Crystal  Space group  System  Theory  Remark  Result
orthorhombic Au₂SnBi intermetallic  Pmmn, No. 59  (001) surface, slab thickness = 7.8 Å  WC  -  surface energy γ 0.64 J m⁻²
monoclinic ScTe₂ (scandium telluride)  C2/m, No. 12  -  r2SCAN+SOC  -  average DOS within approximately ±0.4 eV of the Fermi level 0.317 states/eV per atom
tetragonal CaMg₅La₂ intermetallic  I4/mmm, No. 139  -  PET-OMAD-S (machine-learned potential)  -  mean atomic volume 27.6 Å^3/atom
monoclinic Ti₂NiP (titanium nickel phosphide)  P2₁/m, No. 11  (001) surface, slab thickness = 12.9 Å  MACE-MPA-0 (machine-learned potential)  -  surface energy γ 2.17 J m⁻²
rhombohedral Co₅Te₆ (cobalt telluride)  R-3, No. 148  -  DFT (PBEsol)  -  a-axis lattice constant 6.639 angstrom; unit-cell edge length c 15.62 angstrom; ρ_calc 8.859 g/cm3; mean nearest-neighbour (NN) spacing 2.534 angstrom; mean interatomic distance between cobalt and its 7 nearest neighbouring atoms 2.573 angstrom
monoclinic KYSiS₄  P2₁, No. 4  substitutional Hf on the Y site (Hf_Y), 1 out of 4  r2SCAN meta-GGA  -  a-axis lattice constant 6.352 angstrom; b 6.581 angstrom; unit-cell edge length c 8.580 angstrom; average distance from the dopant site to its 7 nearest neighbors 2.710 angstrom; relative change in mean atomic volume -1.622 %
AlB2-type plutonium diboride  P6/mmm, No. 191  substitutional C on the B site (C_B), 1 out of 24  r2SCAN meta-GGA  not the ground state; doubtful: it includes the strain energy of another functional's geometry  ΔE_sub -0.11 eV
rhombohedral vanadium ditelluride  R3m, No. 160  -  r2SCAN+D3(BJ)  -  calculated E_g 0.00 eV